Simulation summary

Crystal & Symmetry & Case & Method & Remark & Isotropic part of the ⁹³Nb hyperfine tensor [MHz] \\
\hline
monoclinic HfO$_2$ & P2$_1$/c & $\mathrm{Nb_{Hf}}$–$\mathrm{V_{O}}$ center, charge -2, spin 1/2, on the O site with 4 Hf at a mean 2.20 Å, about C1 symmetry, nucleus: Nb with 6 O at 2.08 to 2.36 Å, part of the defect and with the most spin & DFT-HSE06 & transition-metal guests' couplings missed their lab check; much of the isotropic part may be the PAW potential's error; the PAW potential put a test molecule's isotropic part far off; the orbital term is left out, and may be large & -196 \\